According to r²SCAN0, Ba$_{16}$HgHf$_{3}$O$_{24}$ (space group P$\bar{1}$) has a theoretical bandgap energy of 2.6 eV.
At the G0W0 with spin-orbit coupling level, CaLa$_{2}$Y$_{2}$W$_{2}$O$_{12}$ (space group C2/m) shows a theoretical bandgap energy of 3.3 eV.
According to r²SCAN+U+rVV10, CoMnO4 (space group Pmc21) has a theoretical bandgap energy of 1.5 eV.
At the r²SCAN+rVV10 level, NaCdIn$_{3}$(P$_{2}$S$_{6}$)$_{3}$ (space group R3) shows a theoretical bandgap energy of 1.9 eV.